DFT results

crystal & symmetry & theory & result \\
\hline
K$_3$MnCr$_2$Se$_6$ (potassium manganese chromium selenide) & No. 12 & r²SCAN & number of electrons in occupied 3p states per K atom 6.0; occupied K 3p band center relative to the Fermi level -14.54 eV; number of electrons in occupied 3d states per Mn atom 5.2; occupied Mn 3d band center relative to the Fermi level -3.48 eV; number of electrons in occupied 3d states per Cr atom 4.7; occupied Cr 3d band center relative to the Fermi level -2.37 eV \\
Sr$_2$Mg$_3$Zn$_4$Al intermetallic & No. 115 & r²SCAN & number of electrons in occupied 3d states per Zn atom 10; occupied Zn 3d band center relative to the Fermi level -7.36 eV; number of electrons in occupied 3p states per Al atom 3.5; occupied Al 3p band center relative to the Fermi level -2.13 eV \\
Hf$_2$Fe$_3$Sn intermetallic & No. 194 & r²SCAN & number of electrons in occupied 5p states per Sn atom 3.2; occupied Sn 5p band center relative to the Fermi level -3.81 eV \\
Ge$_2$O$_{11}$Rb$_3$U$_2$ & No. 14 & r2SCAN+U & number of electrons in occupied 4s states per Ge atom 0.6; occupied Ge 4s band center relative to the valence band maximum -7.92 eV; number of electrons in occupied 4p states per Ge atom 1.0; occupied Ge 4p band center relative to the valence band maximum -4.87 eV; number of electrons in occupied 2p states per O atom 4.8; occupied O 2p band center relative to the valence band maximum -3.08 eV \\
Cd$_2$FSb$_5$Sr$_5$ & No. 63 & r2SCAN+rVV10 & number of electrons in occupied 4d states per Cd atom 10; occupied Cd 4d band center relative to the Fermi level -9.12 eV; number of electrons in occupied 5s states per Sb atom 1.8; occupied Sb 5s band center relative to the Fermi level -9.01 eV; number of electrons in occupied 5p states per Sb atom 4.6; occupied Sb 5p band center relative to the Fermi level -2.04 eV \\
Mg$_{14}$NiGa intermetallic & No. 38 & r²SCAN & number of electrons in occupied 3d states per Ni atom 9.1; occupied Ni 3d band center relative to the Fermi level -1.32 eV; number of electrons in occupied 4s states per Ga atom 1.7; occupied Ga 4s band center relative to the Fermi level -6.26 eV; number of electrons in occupied 4p states per Ga atom 3.6; occupied Ga 4p band center relative to the Fermi level -2.71 eV \\
TiPt$_5$Sb (titanium platinum antimonide) & No. 123 & r²SCAN & number of electrons in occupied 5p states per Sb atom 3.3; occupied Sb 5p band center relative to the Fermi level -4.92 eV \\
ScCrNbO6 & P-31c & r2SCAN+U & number of electrons in occupied 2p states per O atom 4.9; occupied O 2p band center relative to the valence band maximum -2.96 eV \\
Sr8Ga2Ge & C2/m & r²SCAN & number of electrons in occupied 4s states per Ga atom 1.7; occupied Ga 4s band center relative to the Fermi level -5.63 eV; number of electrons in occupied 4p states per Ga atom 3.7; occupied Ga 4p band center relative to the Fermi level -0.95 eV; number of electrons in occupied 4s states per Ge atom 1.8; occupied Ge 4s band center relative to the Fermi level -7.80 eV \\
CoRhTe$_6$ (cobalt rhodium telluride) & No. 148 & r²SCAN & number of electrons in occupied 3d states per Co atom 8.0; occupied Co 3d band center relative to the Fermi level -1.98 eV; number of electrons in occupied 4d states per Rh atom 8.3; occupied Rh 4d band center relative to the Fermi level -3.01 eV; number of electrons in occupied 5s states per Te atom 1.9; occupied Te 5s band center relative to the Fermi level -11.61 eV \\
CuTaS$_3$ (copper tantalum sulfide) & No. 11 & r2SCAN+rVV10 & number of electrons in occupied 3d states per Cu atom 9.6; occupied Cu 3d band center relative to the valence band maximum -2.47 eV; number of electrons in occupied 5d states per Ta atom 3.7; number of electrons in occupied 3p states per S atom 4.6; occupied S 3p band center relative to the valence band maximum -3.35 eV \\
C13H12N2O2 & P-1 & r2SCAN+rVV10 & number of electrons in occupied 2p states per C atom 2.7; occupied C 2p band center relative to the valence band maximum -4.68 eV; number of electrons in occupied 1s states per H atom 0.7; occupied H 1s band center relative to the valence band maximum -5.04 eV; number of electrons in occupied 2p states per O atom 4.5; occupied O 2p band center relative to the valence band maximum -3.41 eV \\